Compound	System	Method	Remark	Result
a-SiO₂ functionalized with OH at 4.1 groups/nm²	surface O atom (bonded to Si; accepting an H bond from N, accepting an H bond from O; 0.1 Å below the adsorbate-free surface's top heavy atom) beside reacted HNEt2 (turned into C4H12N (with H from the slab, with no bond to the surface)), coverage 0.69 per nm²	r2SCAN on r2SCAN+rVV10 geometries	one small patch, and a learned potential made the glass; the surface is metastable, as it has a lower form; other products may be lower	O Bader charge (ground state) -1.50 e; q_Bader(O) with the core hole (hole charge included) -0.83 e
alpha-aluminium oxide	Sb on the Al site (Sb_Al), charge +2	r2SCAN	-	avg. Bader charge (3 O sites, 1.9 Å from defect center) -1.49 e; avg. Bader charge (3 O sites, 2.0 Å from defect center) -1.53 e; Bader charge on a single Al atom at 2.8 Å from the defect centre 2.50 e; avg. Bader charge (3 Al sites, 2.9 Å from defect center) 2.51 e; avg. Bader charge (3 O sites, 3.2 Å from defect center) -1.67 e; avg. Bader charge (2 Al sites, 3.3 Å from defect center) 2.51 e
baddeleyite-type hafnium dioxide	H interstitial paired with the F interstitial (Hᵢ–Fᵢ), charge 0	r2SCAN	-	Bader charge on a single O atom at 0.7 Å from the defect centre -1.34 e; Bader charge on a single Hf atom at 1.9 Å from the defect centre 2.68 e; Bader charge on a single Hf atom at 2.0 Å from the defect centre 2.67 e; Bader charge on a single O atom at 2.3 Å from the defect centre -1.35 e; Bader charge on a single Hf atom at 2.4 Å from the defect centre 2.63 e; Bader charge of one O atom 2.9 Å from the defect center (lower value of the 2 types at that distance) -1.35 e